DFT results

r2SCAN run on Al2Pt (Fm-3m, cubic), Re substitutional on Pt finished: Re Bader charge = -4.62 e, Re magnetic moment = 0 Bohr magnetons, relaxation volume ΔV_rel = 1.7 Å³, d_min(Re-Al) = 2.53 Å